Simulation summary

compound & theory & remark & bond dissociation energy at 0 K [eV] \\
\hline
gas-phase dissociation B(allyl)Cl2 → B(allyl)Cl + Cl & r²SCAN-D4//ωB97X-D3(BJ) & not checked against measurements & 4.32 \\
splitting of a free SnH$_2$ molecule into neutral SnH and H fragments & PBE0-D3(BJ)//ωB97X-D3(BJ) & not checked against measurements & 2.49 \\